DFT results

Crystal & Space group & Case & Functional & Remark & Work function [eV] \\
\hline
millerite (nickel monosulfide) & - & (11-20) facet, slab thickness = 4.7 Å & DFT (PBEsol) & - & 5.15 \\
TaWO4 & - & (100) film, about 10 Å thick ({110} on the underlying tetragonal axes), with S for the outermost O & DFT (PBEsol) & - & 4.71 \\
Hf2ReZn & Fm-3m & (110) surface, 6.9 Å film & DFT (PBEsol) & - & 4.42 \\
nickel germanide & - & (100) surface slab, film thickness ~8 Å & optB86b-vdW & - & 4.78 \\
TaReS2Te2(110) slab & Imm2 & slab thickness = 10.2 Å & DFT (PBE) & - & 4.67 \\
IrSbS & Pmn21 & (100) surface, 5.8 Å film & hybrid DFT (HSE06) & doubtful: the step to a band edge, which was taken from another method's bands, may not hold here & 4.94 \\
tungsten disilicide & - & (0001) surface slab, about 9 Å thick, with arsenic in place of the outermost silicon & DFT (PBE) & - & 4.17 \\
MoPt2-type VPt2(001) slab & Immm & slab thickness = 12.6 Å & DFT (PBE) & - & 5.21 \\